First-principles data

HSE06+D3(BJ) predicts that trigonal elemental selenium (-0.8% biaxial strain in the (11-20) plane) has a calculated band gap of 1.7 eV. Experiment gives unstrained Se (P3121) a band gap of 1.8 eV (0 K).
r²SCAN gives HfRh2Zn in No. 225 a cell volume per atom of 15 Å³ per atom.
r2SCAN+SOC gives BiSc2AlN4 in No. 47 an enthalpy of formation of -1.0 eV/atom.
r²SCAN gives Ag2SiSe3 in No. 44 a frequency of the lowest Γ-point optical mode (negative values denote imaginary frequencies) of 19.64 1/cm.
r2SCAN+rVV10 predicts that PdSiS3 in No. 12 has a lattice parameter a of 14.01 Å, a lattice parameter b of 3.403 Å, a cell length c of 9.084 Å, a D_calc of 3.696 g/cm³, a nearest-neighbor distance averaged over all atoms of 2.179 Å and a β angle of the conventional unit cell of 106.8 degrees.
GGA-PBEsol predicts that SnSbAs2 in Cm has a compression modulus of 57 GPa.
GGA-PBEsol gives SrGeSeO6 in No. 149 (remark: doubtful) a harmonic average of the effective mass of holes over crystal directions of 4.630 m0.
r2SCAN+rVV10 gives Ta5VSe4 in No. 65 an ω_max(Γ) of the simulation cell of 320.1 1/cm and an alloy formation enthalpy from the I4/mmm parent compounds Ta3Se2 and V3Se2 of 0.650 meV atom⁻¹.